| compound | space group | functional | remark | hole effective mass (harmonic mean over directions) [mₑ] |
|---|---|---|---|---|
| C12Cl8N4S2 | C2/m | HSE06+D3(BJ) | doubtful | 4.034 |